Computed values

r2SCAN+rVV10 gives a surface Cl atom (bonded to Hf of the adsorbate; 2.5 Å above the adsorbate-free surface's top heavy atom) beside reacted Hf(MeCp)2Me(OMe) (split into C13H17ClHfO (with Cl from the slab, with no bond to the surface) and CH3 (on Si)) on Cl/Si(100)-(2×1) (1 ML, one Cl per dimer atom) (adsorbed at a surface density of 0.42 × 10¹⁴ per cm²) (remark: other products may be lower) a d(Cl–Hf_ads) of 2.43 Å.